Calculated properties

Formula, Symmetry, System, Theory, Remark, Result
orthorhombic Tl3VO4, Imm2, valence-band holes, r²SCAN + spin-orbit coupling, -, Seebeck coefficient at 600 K (doping 1e+18 per cm³) 664 μV/K; Seebeck coefficient at 600 K (doping 1e+19 per cm³) 467 μV/K; Seebeck coefficient at 600 K (doping 1e+20 per cm³) 274 μV/K; Seebeck coefficient at 600 K (doping 1e+21 per cm³) 119 μV/K
rhombohedral LaAgO2, R-3m, valence-band holes, r²SCAN + spin-orbit coupling, -, Seebeck coefficient at 600 K (doping 1e+18 per cm³) 859 μV/K; Seebeck coefficient at 600 K (doping 1e+19 per cm³) 661 μV/K; Seebeck coefficient at 600 K (doping 1e+20 per cm³) 464 μV/K; Seebeck coefficient at 600 K (doping 1e+21 per cm³) 270 μV/K
rhombohedral KIn3Cr2O8(OH)6, R-3m, mobile electrons, HSE06 + spin-orbit coupling, "The electrons are so heavy that they may hop rather than move in bands, which the calculation assumes", Seebeck coefficient at 600 K (doping 1e+18 per cm³) -811 μV/K; Seebeck coefficient at 600 K (doping 1e+19 per cm³) -612 μV/K; Seebeck coefficient at 600 K (doping 1e+20 per cm³) -414 μV/K; Seebeck coefficient at 600 K (doping 1e+21 per cm³) -214 μV/K
monoclinic MgSiAsP, Cc, mobile electrons, HSE06 + spin-orbit coupling, -, Seebeck coefficient at 600 K (doping 1e+18 per cm³) -450 μV/K; Seebeck coefficient at 600 K (doping 1e+19 per cm³) -257 μV/K; Seebeck coefficient at 600 K (doping 1e+20 per cm³) -106 μV/K
BaHfN2, P4/nmm, electrons, r²SCAN + spin-orbit coupling, -, Seebeck coefficient at 600 K (doping 1e+18 per cm³) -527 μV/K; Seebeck coefficient at 600 K (doping 1e+19 per cm³) -329 μV/K; Seebeck coefficient at 600 K (doping 1e+20 per cm³) -143 μV/K; Seebeck coefficient at 600 K (doping 1e+21 per cm³) -58 μV/K
rhombohedral KZn2(BO3)Cl2, R32, mobile electrons, r²SCAN + spin-orbit coupling, -, Seebeck coefficient at 600 K (doping 1e+18 per cm³) -495 μV/K; Seebeck coefficient at 600 K (doping 1e+19 per cm³) -300 μV/K; Seebeck coefficient at 600 K (doping 1e+20 per cm³) -126 μV/K
monoclinic CdZnTe2, Cm, mobile electrons, HSE06 + spin-orbit coupling, -, Seebeck coefficient at 600 K (doping 1e+18 per cm³) -303 μV/K; Seebeck coefficient at 600 K (doping 1e+19 per cm³) -131 μV/K
trigonal LiCaGaF6, P-31c, valence-band holes, HSE06 + spin-orbit coupling, "The holes are so heavy that they may hop rather than move in bands, which the calculation assumes", Seebeck coefficient at 600 K (doping 1e+18 per cm³) 958 μV/K; Seebeck coefficient at 600 K (doping 1e+19 per cm³) 760 μV/K; Seebeck coefficient at 600 K (doping 1e+20 per cm³) 562 μV/K; Seebeck coefficient at 600 K (doping 1e+21 per cm³) 364 μV/K
Ca2BiScO6, P21/c, electrons, HSE06 + spin-orbit coupling, -, Seebeck coefficient at 600 K (doping 1e+18 per cm³) -593 μV/K; Seebeck coefficient at 600 K (doping 1e+19 per cm³) -397 μV/K; Seebeck coefficient at 600 K (doping 1e+20 per cm³) -221 μV/K; Seebeck coefficient at 600 K (doping 1e+21 per cm³) -99 μV/K
CaAl2Ge2O8, P-3, electrons, r²SCAN + spin-orbit coupling, -, Seebeck coefficient at 600 K (doping 1e+18 per cm³) -480 μV/K; Seebeck coefficient at 600 K (doping 1e+19 per cm³) -285 μV/K; Seebeck coefficient at 600 K (doping 1e+20 per cm³) -115 μV/K
orthorhombic Ba2WO5, Pnma, mobile electrons, r²SCAN + spin-orbit coupling, -, Seebeck coefficient at 600 K (doping 1e+18 per cm³) -720 μV/K; Seebeck coefficient at 600 K (doping 1e+19 per cm³) -521 μV/K; Seebeck coefficient at 600 K (doping 1e+20 per cm³) -322 μV/K; Seebeck coefficient at 600 K (doping 1e+21 per cm³) -117 μV/K
AlTaO4, C2/m, electrons, r²SCAN + spin-orbit coupling, -, Seebeck coefficient at 600 K (doping 1e+18 per cm³) -702 μV/K; Seebeck coefficient at 600 K (doping 1e+19 per cm³) -503 μV/K; Seebeck coefficient at 600 K (doping 1e+20 per cm³) -306 μV/K; Seebeck coefficient at 600 K (doping 1e+21 per cm³) -121 μV/K
CaAgScF6, P42nm, holes, r²SCAN + spin-orbit coupling, "The holes are so heavy that they may hop rather than move in bands, which the calculation assumes", Seebeck coefficient at 600 K (doping 1e+18 per cm³) 825 μV/K; Seebeck coefficient at 600 K (doping 1e+19 per cm³) 626 μV/K; Seebeck coefficient at 600 K (doping 1e+20 per cm³) 427 μV/K; Seebeck coefficient at 600 K (doping 1e+21 per cm³) 224 μV/K
orthorhombic SrCaZnAs2, Cmc21, valence-band holes, r²SCAN + spin-orbit coupling, "The undoped crystal's own electrons and holes change the coefficient by 10 μV/K or more up to 10¹⁸ per cm³ at 900 K, and the second set's often at heavier doping and lower temperature too. Those values hang on the gap, and on giving electrons and holes the same relaxation time. r2SCAN usually makes a gap too narrow. HSE06 gives these bands a gap of 1.24 eV", Seebeck coefficient at 600 K (doping 1e+18 per cm³) 533 μV/K; Seebeck coefficient at 600 K (doping 1e+19 per cm³) 339 μV/K; Seebeck coefficient at 600 K (doping 1e+20 per cm³) 171 μV/K; Seebeck coefficient at 600 K (doping 1e+21 per cm³) 68 μV/K
TiAs2O7, C2/c, electrons, HSE06 + spin-orbit coupling, -, Seebeck coefficient at 600 K (doping 1e+18 per cm³) -712 μV/K; Seebeck coefficient at 600 K (doping 1e+19 per cm³) -514 μV/K; Seebeck coefficient at 600 K (doping 1e+20 per cm³) -321 μV/K; Seebeck coefficient at 600 K (doping 1e+21 per cm³) -149 μV/K
tetragonal NbVO5, P4/nmm, valence-band holes, r²SCAN + spin-orbit coupling, -, Seebeck coefficient at 600 K (doping 1e+18 per cm³) 813 μV/K; Seebeck coefficient at 600 K (doping 1e+19 per cm³) 614 μV/K; Seebeck coefficient at 600 K (doping 1e+20 per cm³) 416 μV/K; Seebeck coefficient at 600 K (doping 1e+21 per cm³) 222 μV/K